Calculated properties

Q: What does r²SCAN, for the best-conducting or the mean polarisation give for Cd22Mg17Sb5N6 (P4/mmm) (wavelength: 800, thickness: 10) (remark: above a zero of ε1 at 3.10 eV that is too damped to count)?
A: The energy of the lowest plasmon for the best-conducting or the mean polarisation is 10.98 eV.

Task: estimate the r²SCAN+rVV10, for the best-conducting or the mean polarisation result for rock-salt YTe (Fm-3m) (remark: above a zero of ε1 at 2.34 eV that is too damped to count).
Answer: energy of the lowest plasmon for the best-conducting or the mean polarisation 16.06 eV

Task: estimate the r²SCAN, for the best-conducting or the mean polarisation result for Ti11Sc4MgN17 (P1) (wavelength: 633, thickness: 10) (remark: above a zero of ε1 at 1.73 eV that is too damped to count).
Answer: energy of the lowest plasmon for the best-conducting or the mean polarisation 12.33 eV

Q: What does r²SCAN, for the best-conducting or the mean polarisation give for HfTi5N4 (C2/m) (remark: above a zero of ε1 at 3.56 eV that is too damped to count)?
A: The energy of the lowest plasmon for the best-conducting or the mean polarisation is 16.12 eV.

Q: What does r²SCAN+D4, for the best-conducting or the mean polarisation give for ZrLiTe2 (P-3m1) (remark: above a zero of ε1 at 1.08 eV that is too damped to count)?
A: The energy of the lowest plasmon for the best-conducting or the mean polarisation is 16.89 eV.

Q: What does r²SCAN, for the best-conducting or the mean polarisation give for ZnCuSe2 (P-4m2)?
A: The energy of the lowest plasmon for the best-conducting or the mean polarisation is 1.90 eV.

Task: estimate the r²SCAN, for the best-conducting or the mean polarisation result for TaTi2Mg6O5N4 (P-3m1).
Answer: energy of the lowest plasmon for the best-conducting or the mean polarisation 2.11 eV

Q: What does r²SCAN, for the best-conducting or the mean polarisation give for ordered Ta0.5Nb0.5 (Pm-3m) (remark: above a zero of ε1 at 2.08 eV that is too damped to count)?
A: The energy of the lowest plasmon for the best-conducting or the mean polarisation is 11.30 eV.

Q: What does r²SCAN, for the best-conducting or the mean polarisation give for ordered Hf0.5Zr0.5N (R-3m) (wavelength: 633, thickness: 10) (remark: above a zero of ε1 at 0.85 eV that is too damped to count)?
A: The energy of the lowest plasmon for the best-conducting or the mean polarisation is 15.00 eV.

Q: What does r²SCAN, for the best-conducting or the mean polarisation give for Tm5As2S4 (P2/m) (wavelength: 1064, thickness: 10)?
A: The energy of the lowest plasmon for the best-conducting or the mean polarisation is 1.24 eV.

Q: What does r²SCAN, for the best-conducting or the mean polarisation give for W2KN4 (Pmm2) (remark: above a zero of ε1 at 0.26 eV that is too damped to count)?
A: The energy of the lowest plasmon for the best-conducting or the mean polarisation is 13.59 eV.

Task: estimate the r²SCAN, for the best-conducting or the mean polarisation result for MoTi2Si2N6 (P63/mmc) (remark: above a zero of ε1 at 0.97 eV that is too damped to count).
Answer: energy of the lowest plasmon for the best-conducting or the mean polarisation 15.77 eV

Q: What does r²SCAN+rVV10, for the best-conducting or the mean polarisation give for Mo4Ta8LiN16 (P4/mmm) (remark: above a zero of ε1 at 2.54 eV that is too damped to count)?
A: The energy of the lowest plasmon for the best-conducting or the mean polarisation is 15.67 eV.

Q: What does r²SCAN, for the best-conducting or the mean polarisation give for Nb2Ti2Bi2SrO12 (P-4m2)?
A: The energy of the lowest plasmon for the best-conducting or the mean polarisation is 1.81 eV.

Task: estimate the r²SCAN, for the best-conducting or the mean polarisation result for In2NiBa6 (P21/c) (wavelength: 633, thickness: 10) (remark: above a zero of ε1 at 0.29 eV that is too damped to count).
Answer: energy of the lowest plasmon for the best-conducting or the mean polarisation 7.93 eV

Q: What does r²SCAN, for the best-conducting or the mean polarisation give for Be12SiB6 (P3m1)?
A: The energy of the lowest plasmon for the best-conducting or the mean polarisation is 1.84 eV.